Calculated properties

At the PBEsol on HSE06 geometries level, a regular Si-Si bond with added NH (charge 0; 1.4 Å into the Si from the interface; nearest its centre are N at 0.1 Å, H at 1.1 Å and Si at 1.7 Å) in a stack of SiO₂-covered Si(001) (model #2) (remark: atoms' shifts narrowly missed their lab check; one small model of the interface) shows an initial-state Si 2p XPS shift produced by the defect at a single atomic site 5.1 Å from its center of -0.01 eV and an initial-state Si 2p XPS shift produced by the defect at a single atomic site 5.4 Å from its center of -0.01 eV.